First-principles data

bare (111)-oriented iridium surface, surface Ir atom (bonded to 9 Ir, and to Ti of the adsorbate; 0.1 Å above the adsorbate-free surface's top heavy atom) beside intact adsorbed TiBr4, areal coverage of 0.98 per square nanometer by r²SCAN+rVV10 -> length of the shortest iridium–iridium bond 2.66 Å, Ir-Ir bond length (max) 2.81 Å, Ir(surface)-Ti(adsorbate) bond distance 2.35 Å